At the r2SCAN+rVV10 level, CaAu2F8 (C2/m) shows a formation energy per atom of -2.0 eV atom⁻¹.
According to hybrid DFT (HSE06), Au2CdSiSe3Te (Cm) has a formation energy per atom of -0.3 eV atom⁻¹.
At the r2SCAN+rVV10 level, MgCu2HfTe4 (I-42m) shows a calculated band-gap energy of 1.1 eV.
At the MACE-MPA-0 (machine-learned potential) level, Hf3ON (R3m) shows an elastic stiffness constant C44 of 86.22 GPa, a Hill-averaged Poisson ratio of 0.279, a polycrystalline P-wave velocity of 4.589 km s⁻¹, a polycrystalline transverse sound velocity of 2.541 km s⁻¹ and a Debye temperature ΘD from the average sound velocity of 349.7 K.